DFT results

formula & symmetry & functional & real permittivity ε′ at 633 nm & dielectric loss factor ε″ at 633 nm wavelength \\
\hline
AlGa₂Y₆ & Immm & DFT-r2SCAN & -1.3 & 17 \\
Mo₅Hf & Cmmm & DFT-r2SCAN & -1.6 & 29 \\
Ti5Ta2Nb & Fmm2 & DFT-r2SCAN & -0.49 & 19 \\
La2ZrPt4Ge3 & P-4m2 & DFT-r2SCAN & 3.1 & 13 \\
Zn₈Ag₂Cu & C2/m & DFT-r2SCAN & -24 & 22 \\
PtLaSi & I4₁md & DFT-r2SCAN & -3.5 & 12 \\
AlNi₆Mn & P4/mmm & DFT-r2SCAN & -4.9 & 30 \\
Fe₆MnGe & P6̄m2 & DFT-r2SCAN & 6.9 & 30 \\